{"formula": "bilayer of MoSSe (Se-Mo-S from the bottom) on WSe2 sliding from AbA BcB to AbA CaC stacking", "case": "sites lettered from the bottom, anions in capitals, strained to a common lattice", "xc": "DFT-LDA", "remark": "not checked against measurements; the LDA lacks long-range dispersion", "interlayer binding energy (in AbA BcB stacking) [meV/Å²]": 12.51}
{"formula": "amorphous In-Ga oxide (In:Ga = 1:1)", "case": "In atom (bonded to 5 O; 2.76 Å from the defect) at interstitial H (charge -1; as a hydroxyl; nearest metals Ga at 2.3 Å, In at 2.5 Å, In at 2.8 Å, In at 3.1 Å and In at 3.4 Å)", "xc": "HSE06 on r²SCAN geometries", "remark": "such values missed their lab check, which had only other elements; a learned potential made the glass; metals trap two of the electrons, and in HSE06 such forms are almost never as stable as charge +1; includes a lasting rearrangement of the glass", "¹¹⁵In quadrupole coupling C_Q (eQV_zz/h) [MHz]": 193}
{"formula": "CpH adsorbed on hydroxylated α-Al2O3(0001), with 15.3 bridging OH per nm²", "case": "coverage 0.73 per nm², intact", "xc": "HSE06-D3//r²SCAN+rVV10", "remark": "not checked against measurements", "Ead (negative values indicate attraction to the surface) [eV]": -0.59}
{"formula": "HfO₂ with an amorphous structure", "case": "reaction Hf-O + CH3OH → Hf-OCH3 + H-O of one molecule with one Hf-O bond, at one 2.4 Å bond picked for a low transition state, with the attacked Hf bonded to 6 O, and the leaving O to 4 Hf at angles of 88°, 122° and 132° to the bond, at the transition state", "xc": "r²SCAN+rVV10", "remark": "a learned potential made the glass; other bonds change too; the attacked bond doesn't fully break", "partial charge of the attacked hafnium from Bader analysis [e]": 2.65, "Bader charge on the leaving O atom [e]": -1.36, "QTAIM charge of the molecule's O atom [e]": -1.24, "net atomic charge of the transferred H from Bader analysis [e]": 0.62}
{"formula": "CoCp2 adsorbed on bare Co(0001)", "case": "coverage 1.19 per nm², intact", "xc": "rev-vdW-DF2", "remark": "the same calculation in r2SCAN+rVV10 missed its lab check; partly dissociated, with a bond stretched by over 18%; at best metastable, as a reacted form is lower in r2SCAN+rVV10", "Ead (negative values indicate attraction to the surface) [eV]": -1.70}
{"formula": "the gas-phase reaction HfCpCl3 + Si(OH)(NH2)3 → Hf(OSi(NH2)3)CpCl2 + HCl", "case": "second reactant: a molecular model of a silanol on nitride; surface modeled: silicon nitride", "xc": "transition-state theory with Eckart tunneling on PW6B95-D3(BJ)//ωB97X-D3(BJ)", "remark": "not checked against measurements; another of the model's groups binds in the highest saddle, which may lie too low; overstated, as the saddle lies below the reactants", "log10 of the high-pressure-limit rate constant (cm³ molecule⁻¹ s⁻¹) at 100 °C": -13.2, "log10 of the high-pressure-limit rate constant (cm³ molecule⁻¹ s⁻¹) at 200 °C": -14.2, "log10 of the high-pressure-limit rate constant (cm³ molecule⁻¹ s⁻¹) at 300 °C": -14.8, "log10 of the high-pressure-limit rate constant (cm³ molecule⁻¹ s⁻¹) at 400 °C": -15.3}
{"formula": "densified amorphous SiO2", "case": "reaction Si-O + H2O → Si-OH + H-O of one molecule with one Si-O bond, at one 1.62 Å bond picked as typical, with the attacked Si bonded to 4 O, and the leaving O to 2 Si at an angle of 137° to the bond, at the transition state", "xc": "r²SCAN+rVV10", "remark": "the glass is a bond-switching model; the attacked bond doesn't fully break", "partial charge of the attacked silicon from Bader analysis [e]": 3.26, "Bader charge on the leaving O atom [e]": -1.51, "QTAIM charge of the molecule's O atom [e]": -1.42, "net atomic charge of the transferred H from Bader analysis [e]": 0.69}
{"formula": "Si solute at a symmetric Σ11 (332)/[11̄0] tilt boundary in BCC Mo", "case": "1.07 solute atoms per nm²", "xc": "RPBE", "remark": "the same calculation in r2SCAN missed its lab check", "E_seg at the most stable site (reference: most stable site in bulk Mo, negative = bound) [eV]": -0.57}
{"formula": "V_O filled by one H in low-density amorphous InGaZnO₄ (mass density 5.24 g/cm³)", "case": "24 sampled sites that can trap electrons, Fermi level at the conduction band minimum", "xc": "DFT (r2SCAN)", "remark": "a learned potential made the glass; not checked against measurements", "percentage of sites whose stable charge state is +1 [%]": 100}
{"formula": "bare (111)-oriented Cu", "case": "band of the N-H stretch of NH bonded to C and two Cu (one mode per cell) at the reacting site after the step aniline → NHPh* + H* (aniline dissociates at a bond to H), 0.9 nm² cell", "xc": "rev-vdW-DF2", "remark": "the product may have lower forms", "d_avg of the bonds involved in the stretching mode [Å]": 1.026}
{"formula": "SrTl₂ intermetallic", "sg": "P6₃/mmc", "case": "r2SCAN structure", "xc": "DFT (r2SCAN)", "(ρ₀λ)_a, constant mean free path [×10⁻¹⁶ Ω m²]": 45.4, "(ρ₀λ)_c, constant mean free path [×10⁻¹⁶ Ω m²]": 48.1, "resistivity-mean free path product ρλ in the constant-λ approximation (from the orientationally averaged conductivity) [×10⁻¹⁶ Ω m²]": 46.3}
{"formula": "the gas-phase dissociation CF3O⁺ (much stretched) → CF3 + O⁺", "case": "parent molecule: trifluoromethoxy radical", "xc": "ωB97M-V//ωB97X-D3(BJ)", "remark": "not checked against measurements; unsure, as CCSD(T) disagrees; DFT may falsely share the charge between the ion's pieces", "energy of dissociation at 0 K [eV]": 5.30}
{"formula": "aqueous [Ni(S₂O₃)(H₂O)₅] complex", "case": "octahedral, triplet, ligand bound by 1 S; ligand, in any protonation state: thiosulfate", "xc": "B3LYP-D4/C-PCM with no outer waters", "bond length r(O-H) at the H bearing the most positive charge [Å]": 0.971, "zero-point energy [kJ mol⁻¹]": 366.4, "coordination number of Ni": 6}
{"formula": "bulk InAs (F-43m) in which 1.56% of the indium sites are occupied by cadmium (impurity density 2.8×10²⁰ cm⁻³)", "case": "periodic array of neutral dopants, at the undoped r2SCAN+rVV10 lattice, no spin-orbit coupling", "xc": "LAK on r²SCAN geometries", "remark": "the same calculation in HSE06 missed its lab check", "calculated band-gap change ΔEg for jellium hole doping of the pure host to the same carrier concentration [eV]": 0.002, "increase in the absorption threshold energy on adding the same number of holes to the undoped host in jellium [eV]": 0.242, "optical mass m_opt with the acceptors replaced by host atoms and jellium at the same hole count [m_e]": 0.484, "ħω_p (unscreened, undoped host with jellium background, equal hole density) [eV]": 0.890}
{"formula": "atomic H adsorbate on the Al termination of RuAl(100) after preadsorption of CH₃ to a surface density of 7.4 per nm²", "case": "1.07 nm² cell", "xc": "r²SCAN+rVV10//rev-vdW-DF2", "remark": "the same calculation in rev-vdW-DF2 missed its lab check on clean surfaces", "formation energy E_f with respect to gaseous H₂ [eV]": -0.53, "ΔE_ads relative to the clean surface (positive = weaker adsorption) [eV]": -0.43}
{"formula": "polar orthorhombic (Pca21) ZrO₂ with Ce on 6.25% of the cation sites", "case": "(111) film at -3% biaxial strain, one quasi-random Zr30Ce2O64 cell, single domain, axis 1 the long one and 3 along the polarization as counted from fluorite", "xc": "DFT-LDA", "remark": "not checked against measurements", "elastic constant C11 [GPa]": 438, "elastic constant C22 [GPa]": 405, "elastic constant C33 [GPa]": 356, "elastic constant C23 [GPa]": 140, "elastic constant C13 [GPa]": 163, "elastic constant C12 [GPa]": 201}